DFT results

[r2SCAN+U+rVV10] MgMo2O4 (space group Fd-3m, no. 227): rigidity modulus = 41 GPa, tensile modulus = 113 GPa